Simulation summary

Crystal, System, Functional, Remark, Result
vacuum-separated Hf₀.₅Zr₀.₅O₂ (101) slab containing 4 cation planes and constructed from the non-centrosymmetric orthorhombic structure (space group Pca2_1), "polar axis c, Hf and Zr in alternate planes, with 3 H2O taken up on each face and 1 × (H⁺ taken off on the positive face and H⁺ added on the negative face) per 37 Å² cell", PBEsol on r²SCAN+rVV10 geometries, not checked against measurements, "surface formation energy (mean of both faces, relative to the crystal and free H2O at 0 K) -0.2 J m⁻²; total energy referenced to the bulk monoclinic (P21/c) crystal and isolated H₂O molecules at T = 0 K -46.9 meV per cation; relative energy of the parent bulk polymorph, referenced to bulk monoclinic P21/c 55.2 meV per cation; ΔE per cell for H₂O uptake by the bare film (ΔE < 0 is favorable) -8.655 eV"
vacuum-separated HfO₂ (100) slab containing 5 cation planes and constructed from the non-centrosymmetric orthorhombic structure (space group Pca2_1), "polar axis c, bare", PBEsol on r²SCAN+rVV10 geometries, not checked against measurements, "surface formation energy (mean of both faces) 1.6 J m⁻²; relative energy ΔE referenced to monoclinic P21/c bulk 570.9 meV per cation; relative energy of the parent bulk polymorph, referenced to bulk monoclinic P21/c 60.0 meV per cation; magnitude of the vacuum potential step across the slab 0.01 eV"
a free-standing (111) film of 5 cation layers cut from polar orthorhombic (Pca21) ZrO2, "polar axis c, at -1.5% biaxial strain, with 1 × (OH⁻ added on the positive face and H⁺ added on the negative face) per 44 Å² cell", r²SCAN+rVV10, not checked against measurements, "surface formation energy (mean of both faces, relative to the equally strained crystal and free H2O at 0 K) 1.1 J m⁻²; energy relative to the bulk monoclinic (P21/c) phase without strain and free H2O at 0 K 353.3 meV per cation; energy of the corresponding bulk at the same strain with respect to unstrained monoclinic (P21/c) bulk 53.5 meV per cation; ΔE per surface charge pair added by H₂O uptake, vs. the bare slab (negative if favorable) -2.550 eV"